A Si atom (in C6H18N3Si; bonded to 3 N, and to Pt of the surface) of reacted SiH(NMe2)3 (split into C6H18N3Si (on Pt) and H (on Pt)) on bare Pt(111) (coverage 0.94 per nm²) was studied in r²SCAN ΔSCF on r²SCAN+rVV10 geometries (remark: not checked against measurements; other products may be lower), where its core-level Si 2p3/2 binding-energy shift (relative to Si bonded to H and 3 N in gaseous SiH(NMe2)3, after adding the adsorbate-free surface's work function) equals 0.67 eV, its initial-state part of the Si 2p3/2 shift (relative to Si bonded to H and 3 N in gaseous SiH(NMe2)3, after adding the adsorbate-free surface's work function) equals 3.24 eV and its final-state (screening) part of the Si 2p3/2 shift (relative to Si bonded to H and 3 N in gaseous SiH(NMe2)3, after adding the adsorbate-free surface's work function) equals -2.57 eV.

Within RPBE ΔSCF on r²SCAN+rVV10 geometries, a Si atom (bonded to C and 3 Cl, and to N of the surface) of intact adsorbed SiMeCl3 on clean (100) surface of TiN (0.86 nm⁻² coverage) (remark: not checked against measurements; at best metastable, as a reacted form is lower) is found to have a core-level Si 2p3/2 binding-energy shift (relative to Si bonded to C and 3 Cl in gaseous SiMeCl3, after adding the adsorbate-free surface's work function) of -4.06 eV.

Within HSE06 ΔSCF on r²SCAN+rVV10 geometries, a Si atom (in Cl3Si; bonded to 3 Cl, and to N of the surface) of the adsorbed product of the step Si2Cl6 → SiCl3* + SiCl3* (SiCl3 = trichlorosilyl) on bare AlN(10-10) (coverage 1.08 per nm²) (remark: not checked against measurements; the product may have lower forms) is found to have a Si 2p3/2 core-level shift with respect to Si bound to 3 Cl and another Si in gaseous Si2Cl6 of -0.88 eV.

Within HSE06 ΔSCF on r²SCAN+rVV10 geometries, a Si atom (bonded to 3 H and N; one of 2 alike) of intact adsorbed trisilylamine on pristine monoclinic HfO2(001) (0.95 nm⁻² coverage) (remark: not checked against measurements; the surface is metastable, as it has a lower form; at best metastable, as a reacted form is lower; a bond of the surface opens) is found to have a Si 2p3/2 XPS chemical shift vs. the Si atom bonded to 3 H and N in the free SiH3(NSi2H6) molecule of -0.52 eV.

A Si atom (in Cl3Si; bonded to 3 Cl, and to 2 Rh of the surface) of the adsorbed product of the step SiCl4 → SiCl3* + Cl* on bare Rh(111) (coverage 1.01 per nm²) was studied in r²SCAN ΔSCF on r²SCAN+rVV10 geometries (remark: not checked against measurements; the product may have lower forms), where its EB(Si 2p3/2) + Φ(adsorbate-free surface) − EB(Si 2p3/2 of Si bonded to 4 Cl in gas-phase SiCl4) equals -3.61 eV, its initial-state Si 2p3/2 binding energy shift (vs. Si bound to 4 Cl in gaseous SiCl4, work function of the adsorbate-free surface added) equals -0.80 eV and its final-state (FS) term of the Si 2p3/2 CLS (ref. Si bound to 4 Cl in SiCl4 gas, adsorbate-free surface WF added) equals -2.81 eV.

Within r²SCAN ΔSCF on r²SCAN+rVV10 geometries, a Si atom (bonded to 2 Cl, and to 3 Ir of the surface) of intact adsorbed SiCl2 on bare Ir(111) (coverage 0.98 per nm²) (remark: not checked against measurements; at best metastable, as a reacted form is lower) is found to have an EB(Si 2p3/2) + Φ(adsorbate-free surface) − EB(Si 2p3/2 of Si bonded to 2 Cl in gas-phase SiCl2) of -3.21 eV, an initial-state Si 2p3/2 binding energy shift (vs. Si bound to 2 Cl in gaseous SiCl2, work function of the adsorbate-free surface added) of 0.38 eV and a final-state (FS) term of the Si 2p3/2 CLS (ref. Si bound to 2 Cl in SiCl2 gas, adsorbate-free surface WF added) of -3.59 eV.

A Si atom (in C8H23OSb2Si2; bonded to 3 C and Sb; one of 2 alike) of the adsorbed product of the step O-Sb(OEt)2* + Sb(SiMe3)3 → O-Sb(OEt)(Sb(SiMe3)2)* + SiMe3(OEt) (earlier: Sb(OEt)3 binds at O-H and loses OEt as EtOH) on (101) face of alpha-cristobalite SiO2 carrying 4.9 hydroxyls per square nanometre as single silanols (0.61 nm⁻² coverage) was studied in PBEsol ΔSCF on r²SCAN+rVV10 geometries (remark: not checked against measurements; the product may have lower forms; less sure, as electrons probably drifted into a level that the hole pulls down), where its core-level Si 2p3/2 binding-energy shift (relative to Si bonded to 3 C and Sb in gaseous Sb(SiMe3)3) equals 0.38 eV.

A Si atom (bonded to 3 H and N, and to 2 Mo of the surface) of intact adsorbed SiH3(NEt2) on clean Mo(110) surface (0.89 nm⁻² coverage) was studied in r²SCAN ΔSCF on r²SCAN+rVV10 geometries (remark: not checked against measurements; at best metastable, as a reacted form is lower), where its core-level Si 2p3/2 binding-energy shift (relative to Si bonded to 3 H and N in gaseous SiH3(NEt2), after adding the adsorbate-free surface's work function) equals -1.60 eV, its initial-state part of the Si 2p3/2 shift (relative to Si bonded to 3 H and N in gaseous SiH3(NEt2), after adding the adsorbate-free surface's work function) equals 1.47 eV and its final-state (screening) part of the Si 2p3/2 shift (relative to Si bonded to 3 H and N in gaseous SiH3(NEt2), after adding the adsorbate-free surface's work function) equals -3.07 eV.

A Si atom (in C4H12NSi; bonded to 2 C and N, and to C of the surface) of reacted SiMe3(NMe2) (split into C4H12NSi (on C and Si) and CH3 (on Si)) on clean 4H-SiC (11-20) (0.93 nm⁻² coverage) was studied in r²SCAN ΔSCF on r²SCAN+rVV10 geometries (remark: not checked against measurements; other products may be lower), where its Si 2p3/2 CLS (reference: Si bonded to N and 3 C in SiMe3(NMe2) vapor) equals 0.96 eV, its initial-state contribution to the Si 2p3/2 XPS shift relative to Si bonded to N and 3 C in the isolated SiMe3(NMe2) molecule equals 2.66 eV and its ΔEFS(Si 2p3/2) relative to Si bonded to N and 3 C in gaseous (dimethylamino)trimethylsilane equals -1.70 eV.

A Si atom (in CH3ClSi; bonded to C and Cl, and to O and Ru of the surface) of reacted SiMeCl3 (split into CH3ClSi (on O and Ru) and 2 × Cl (on Ru)) on O(2×2)/Ru(0001) surface with hcp-site O at 1/4 ML coverage (0.99 nm⁻² coverage) was studied in PBEsol ΔSCF on r²SCAN+rVV10 geometries (remark: not checked against measurements; other products may be lower), where its core-level Si 2p3/2 binding-energy shift (relative to Si bonded to C and 3 Cl in gaseous SiMeCl3, after adding the adsorbate-free surface's work function) equals -3.36 eV.

A Si atom (in Cl5Si2; bonded to 3 Cl and Si, and to O of the surface) of the adsorbed product of the step O-H* + Si2Cl6 → O-Si(SiCl3)Cl2* + HCl (SiCl3 = trichlorosilyl) on hydroxylated hexagonal La2O3(0001), with 10.0 OH per nm² (coverage 0.83 per nm²) was studied in r²SCAN ΔSCF on r²SCAN+rVV10 geometries (remark: not checked against measurements; one of several forms of this termination; the surface is metastable, as it has a lower form; the product may have lower forms; a little less sure, as it converged slowly), where its Si 2p3/2 core-level shift with respect to Si bound to 3 Cl and another Si in gaseous Si2Cl6 equals -3.09 eV and its Si 2p3/2 final-state shift vs. Si with 3 Cl and one Si as nearest neighbors in Si2Cl6 vapor equals -1.06 eV.

A Si atom (bonded to 2 H and 2 N, and to O of the surface) of intact adsorbed SiH2(NEt2)2 on surface-hydroxylated m-ZrO2(-111) (4.5 OH_br/nm²) (0.75 nm⁻² coverage) was studied in HSE06 ΔSCF on r²SCAN+rVV10 geometries (remark: not checked against measurements; a bond of the surface opens), where its Si 2p3/2 core-level shift (CLS) vs. gas-phase BDEAS Si bonded to 2 H and 2 N equals -0.34 eV.

A Si atom (in H2ISi; bonded to 2 H and I, and to O of the surface) of reacted SiH2I2 (split into H2ISi (on O and Ti) and I (on Ti)) on pristine anatase TiO2(101) (0.86 nm⁻² coverage) was studied in HSE06 ΔSCF on r²SCAN+rVV10 geometries (remark: not checked against measurements; other products may be lower), where its ΔBE(Si 2p3/2) vs. Si bonded to 2 H and 2 I in SiH2I2(g) equals -0.93 eV.

A Si atom (bonded to 3 Cl, and to Cu of the surface) of intact adsorbed SiCl3 on clean Cu(111) surface (1.14 nm⁻² coverage) was studied in PBEsol ΔSCF on r²SCAN+rVV10 geometries (remark: not checked against measurements), where its EB(Si 2p3/2) + Φ(adsorbate-free surface) − EB(Si 2p3/2 of Si bonded to 4 H in gas-phase SiH4) equals -0.69 eV.

Within r²SCAN ΔSCF on r²SCAN+rVV10 geometries, a Si atom (bonded to 3 H and Si; 2.1 Å above the adsorbate-free surface's top heavy atom) of intact adsorbed Si2H6 on pristine (0001) facet of β-phase Si3N4 (0.67 nm⁻² coverage) (remark: not checked against measurements; the surface is metastable, as it has a lower form; at best metastable, as a reacted form is lower) is found to have a Si 2p3/2 core-level shift with respect to Si bound to 3 H and another Si in gaseous Si2H6 of 0.13 eV, an initial-state Si 2p3/2 binding energy shift with respect to Si bound to 3 H and another Si in gaseous Si2H6 of 1.69 eV and a Si 2p3/2 final-state shift vs. Si with 3 H and one Si as nearest neighbors in Si2H6 vapor of -1.56 eV.

A Si atom (in C3H9Si; bonded to 3 C, and to 3 Ta of the surface) of reacted SiHMe3 (split into C3H9Si (on Ta) and H (on Ta)) on clean Ta(110) surface (0.81 nm⁻² coverage) was studied in PBEsol ΔSCF on r²SCAN+rVV10 geometries (remark: not checked against measurements; other products may be lower), where its core-level Si 2p3/2 binding-energy shift (relative to Si bonded to H and 3 C in gaseous SiHMe3, after adding the adsorbate-free surface's work function) equals -1.23 eV.